DFT results

The reaction SiCl3* + H* → SiCl2* + HCl(g) (elimination from an adsorbed fragment; the group's Cl leaves with the other site's H, and its Si atom bonds to that site) at the two atoms of one dimer (Ge-SiCl3 and Ge-H) on otherwise H-terminated Si(001)-(2×1) (periodic surface cell, 2.36 nm²) was studied in transition-state theory on rev-vdW-DF2//r²SCAN+rVV10 (remark: not checked against measurements), where its log10 of the rate constant of crossing the barrier in s⁻¹ (400 °C) equals -4.7, its log10 of the rate constant of crossing the barrier in s⁻¹ (600 °C) equals -0.3, its log10 of the rate constant of crossing the barrier in s⁻¹ (800 °C) equals 2.4 and its log10 of the rate constant of crossing the barrier in s⁻¹ (1000 °C) equals 4.3.
Within transition-state theory on rev-vdW-DF2//r²SCAN+rVV10, the reaction O-H* + O-GaEt2* → (O)2GaEt* + C2H6 (later ligand exchange; following O-H* + GaEt3 → O-GaEt2* + C2H6; the grafted Ga is bonded to one O and one OH of the surface) on amorphous SiO2 with 4.1 OH/nm² (periodic surface cell, 1.45 nm²) (remark: r2SCAN+rVV10 missed its lab check on barriers; one patch of a glass that a learned potential made) is found to have a log10 of the rate constant of crossing the barrier in s⁻¹ (100 °C) of 0.1, a log10 of the rate constant of crossing the barrier in s⁻¹ (200 °C) of 2.7, a log10 of the rate constant of crossing the barrier in s⁻¹ (300 °C) of 4.4 and a log10 of the rate constant of crossing the barrier in s⁻¹ (400 °C) of 5.6.
The reaction Si-H* + ZrCl4 → Si-Cl* + ZrHCl3 (ligand's swap with surface hydrogen) on Si(100)-(2×1) with a monolayer of hydrogen (one H on every dimerized Si) (slab area 1.18 nm² per cell) was studied in transition-state theory on rev-vdW-DF2//r²SCAN+rVV10 (remark: not checked against measurements; the products lie above the transition state), where its log10 of the rate constant of crossing the barrier in s⁻¹ (from the adsorbed state, 300 °C) equals 2.8 and its log10 of the rate constant of crossing the barrier in s⁻¹ (from the adsorbed state, 400 °C) equals 4.2.
Within transition-state theory on r²SCAN+rVV10, the reaction N-Hf(NH2)(NMe2)2* + NH3 → N-Hf(NH2)2(NMe2)* + HNMe2 (co-reactant's ligand exchange; following N-H* + Hf(NMe2)4 → N-Hf(NMe2)3* + HNMe2 and then N-Hf(NMe2)3* + NH3 → N-Hf(NH2)(NMe2)2* + HNMe2; the grafted Hf is bonded to one NH and one NH2 of the surface) on β-phase Si3N4(0001) with surface group densities of 6.0 nm⁻² (NH2) and 6.0 nm⁻² (NH) (periodic surface cell, 1.50 nm²) (remark: this method missed its lab check on barriers; the products lie above the transition state) is found to have a log10 of the rate constant of crossing the barrier in s⁻¹ (from the adsorbed state, 300 °C) of 7.2 and a log10 of the rate constant of crossing the barrier in s⁻¹ (from the adsorbed state, 400 °C) of 8.1.